formula  system  method  remark  reaction energy (each species adsorbed separately) [eV]
the reaction SiH2I2* → SiHI2* + H* on Si-terminated Mo3Si(110) precovered with 8.9 Si per nm²  1.35 nm² cell  RPBE//rev-vdW-DF2  not checked against measurements; an adsorbed state may be short-lived  -0.54
reaction Al(N(CH3)2)(dmap)* → Al(dmap)* + N(CH3)2* on Al/Cu-terminated θ-CuAl2(101)  dmap: 1-dimethylamino-2-propoxide  rev-vdW-DF2  this method puts whole depositions too far uphill  0.02
the reaction CH3OH* → CH3O* + H* on Ru(0001) precovered with 5.9 Cl per nm²  1.02 nm² cell  r2SCAN+rVV10//rev-vdW-DF2  not checked against measurements  0.03
surface decomposition of AlClI* to AlI* + Cl* on the Al termination of Ni2Al3(10-11)  -  r2SCAN+rVV10//rev-vdW-DF2  this method puts whole depositions too far uphill  -0.53